Calculated properties

When gaseous AlC12H25N2, the monomer of Al2(C8H15N2)2(Et)4 (C8H15N2 has SMILES CCC(C)N=C1CCC[N-]1) (from the crystal with space group P21/c, 2 formula units per primitive cell) is calculated with rev-vdW-DF2, the magnitude of the molecular dipole is 3.54 D.
We ran ωB97M-V without VV10//ωB97X-D3(BJ) on gaseous SiH2I (name: iodosilyl radical) and found that its permanent dipole moment (PDM) is 0.93 D.
We ran PBE0-D3(BJ) on gaseous La(OtBu)3 and found that its dipole moment of the molecule, μ is 2.92 D, its E_HOMO is -6.99 eV, its calculated E_gap (HOMO-LUMO) is 5.81 eV, its ZPE is 981.4 kJ/mol, its standard molar entropy at 298 K is 681 J/(mol K) and its harmonic vibrational frequency of the most intense IR band is 1014 cm-1.
When gaseous [LiH]2 is calculated with PBE0-D3(BJ), the dipole moment of the molecule, μ is 0.00 D, the E_HOMO is -5.81 eV, the calculated E_gap (HOMO-LUMO) is 5.36 eV, the ZPE is 31.4 kJ/mol, the standard molar entropy at 298 K is 216 J/(mol K) and the harmonic vibrational frequency of the most intense IR band is 979 cm-1.